Simulation summary

orthorhombic In5NP3As (Imm2) by r2SCAN+D3(BJ) → theoretical smallest direct gap 0.253 eV
Pb3S2Se (P-3m1), -0.8% biaxial strain in the (0001) plane by DFT-HSE06 → theoretical smallest direct gap 0.454 eV